At the MS1 level, a (010) slab of TlF in Pmmn (17.8 Å thick film) shows an ionization potential of 5.6 eV. According to DFT (PBEsol), a (11-20) slab of Ru2Co3Ni in P3m1 (3.9 Å thick film) has a work function φ of 4.5 eV. According to MS0, a (100) slab of Ta2RuPt in I4/mmm (8.1 Å thick film) (remark: doubtful: it includes the strain energy of another functional's geometry) has a surface formation energy of 3.1 J m-2. At the HSE06+D3 level, a two-dimensional (2D) nanosheet of GaTe in R-3m (2 monolayers) shows a CBM depth below vacuum of 3.7 eV. At the vdW-DF2 level, HgZnSSe in Cm shows a calculated HOMO-LUMO gap of 0.000 eV. According to r2SCAN meta-GGA, Na2Ge3P3 in P-1 has an a of 3.618 Å, a lattice parameter b of 9.004 Å and a cell parameter along the c axis of 11.36 Å. At the r2SCAN meta-GGA level, AgGaTe2 in I-42d shows an a of 6.356 Å and a cell parameter along the c axis of 12.14 Å. Experimentally, AgGaTe2 (I-42d) has a = 6.301, c = 11.96 Å (chalcopyrite, 298 K). According to PBEsol+SOC, a (010) slab of TiVO4 in Imm2 (5.6 Å thick film) has a surface formation energy of 0.7 J m-2.